First-principles data

crystal	symmetry	case	method	frequency of the lowest Γ-point optical mode (negative values denote imaginary frequencies) [1/cm]
MgHgS2	Pmn2_1	in the MgHgSe2 lattice	PBEsol	13.46
Sc2Ni2Sn	Immm	-	PET-OMat-S (machine-learned potential)	80.96
CoRh2Zn	P4/mmm	-	MACE-MPA-0 (machine-learned potential)	-33.21
K2AuBr2Cl2	Cmmm	biaxial ε_∥ = -0.5%, (001) plane	PET-OMAD-S (machine-learned potential)	48.20